DFT results

When P63/mmc TaS2(0001) on F-43m ZnS(100) is calculated with r2SCAN+rVV10 with HSE06 band edges (remark: this method failed a lab check: a barrier's change between two metals on one substrate), the electron barrier is 3.01 eV and the hole barrier is 0.399 eV.
When RbF(100) on a CaS(100) substrate, fit 2 is calculated with r2SCAN+rVV10, the work of separation is 0.299 J/m², the shortest distance across is 2.29 Å and the interface dipole is -1.96 eV.
When Pnma Co2Si(001) on I-42d AgAlTe2(110) is calculated with r2SCAN+rVV10 (remark: this method failed a lab check: work of separation), the work of separation is 1.73 J/m².
We ran r2SCAN+rVV10 with HSE06 band edges on ZnRh2O4(110) grown on InGaAs2(100) [zincblende (110)] and found that its valence offset (film less substrate) is -0.742 eV and its conduction offset (film less substrate) is 1.63 eV.